{"formula": "the reaction AlH2F* → AlHF* + H* on Al/Co-terminated CoAl(110)", "xc": "rev-vdW-DF2", "breaking Al-H bond distance at the TS [Å]": 2.20, "rigid-slab imaginary frequency at the first-order saddle point, given as a positive number [cm-1]": 303, "q_Bader(ads) at the TS [e]": 0.37, "zero-point energy correction to the forward activation energy [eV]": -0.03}
{"formula": "the reaction AlH3Cl* + WO2Cl* → WHO2Cl* + AlH2Cl* on W(110)", "xc": "rev-vdW-DF2", "breaking Al-H bond distance at the TS [Å]": 2.98, "H-W separation at the saddle point for the nascent bond [Å]": 2.11, "rigid-slab imaginary frequency at the first-order saddle point, given as a positive number [cm-1]": 53, "zero-point energy correction to the forward activation energy [eV]": 0.00}
{"formula": "AlH(CH3)Cl* → Al(CH3)Cl* + H* on the Al-terminated θ-CuAl2(001) surface", "xc": "rev-vdW-DF2", "breaking Al-H bond distance at the TS [Å]": 2.33, "rigid-slab imaginary frequency at the first-order saddle point, given as a positive number [cm-1]": 135, "q_Bader(ads) at the TS [e]": -1.04, "zero-point energy correction to the forward activation energy [eV]": -0.06}
{"formula": "the reaction AlH(CH3)2* → Al(CH3)2* + H* on Al-terminated RuAl(100)", "xc": "rev-vdW-DF2", "breaking Al-H bond distance at the TS [Å]": 3.69, "rigid-slab imaginary frequency at the first-order saddle point, given as a positive number [cm-1]": 271, "q_Bader(ads) at the TS [e]": -0.41, "zero-point energy correction to the forward activation energy [eV]": -0.09}
{"formula": "the reaction AlH(N(CH3)2)* → Al(N(CH3)2)* + H* on Al-terminated Al3Ta(110)", "xc": "rev-vdW-DF2", "breaking Al-H bond distance at the TS [Å]": 3.30, "rigid-slab imaginary frequency at the first-order saddle point, given as a positive number [cm-1]": 351, "q_Bader(ads) at the TS [e]": -1.00, "zero-point energy correction to the forward activation energy [eV]": -0.04}